DFT results

r²SCAN on HSE06 geometries gives a H interstitial complexed with Zr on the Y site in cubic Y2O3 (charge -1, spin 1/2, on the Y site with 6 O at a mean 2.28 Å, about C1 symmetry, nucleus: Y with 6 O at 2.25 to 2.35 Å, 3.78 Å from the atom with the most spin) (remark: hardly checked against measurements for such a metal; the isotropic part lacks core polarization) an isotropic part of the ⁸⁹Y hyperfine tensor of -1.96 MHz and an Y-89 axial HFCC b (A∥ = a_iso + 2b) of -1.54 MHz.

HSE06 predicts that Y on the Ge site in rutile GeO2 (space group No. 136) (charge +1, spin 1, about C2v symmetry, nucleus: Y with 8 O at 2.04 to 2.85 Å, part of the defect, 2.32 Å from the atom with the most spin) (remark: the isotropic part lacks core polarization) has an isotropic part of the ⁸⁹Y hyperfine tensor of 4.31 MHz and an Y-89 axial HFCC b (A∥ = a_iso + 2b) of -0.06 MHz.

PBEsol on HSE06 geometries predicts that Y on the La site complexed with Hf on the La site in A-La2O3 (charge 0, spin 1/2, about C1 symmetry, nucleus: Y with 5 O at 2.22 to 2.43 Å, part of the defect, 3.58 Å from the atom with the most spin) (remark: the isotropic part lacks core polarization) has an isotropic part of the ⁸⁹Y hyperfine tensor of -1.03 MHz and an Y-89 axial HFCC b (A∥ = a_iso + 2b) of -1.20 MHz.

r²SCAN on HSE06 geometries gives Y on the Hf site complexed with F on the O site in polar orthorhombic HfO2 (space group No. 29) (charge -1, spin 1/2, on the O site with 3 Hf at a mean 2.10 Å, about C1 symmetry, nucleus: Y with 7 O at 2.14 to 2.91 Å and 1 F at 2.36 Å, part of the defect, 3.88 Å from the atom with the most spin) (remark: hardly checked against measurements for such a metal; this charge is never the stable one; the electron may be partly the host's own; the isotropic part lacks core polarization) an isotropic part of the ⁸⁹Y hyperfine tensor of -0.16 MHz and an Y-89 axial HFCC b (A∥ = a_iso + 2b) of -0.11 MHz.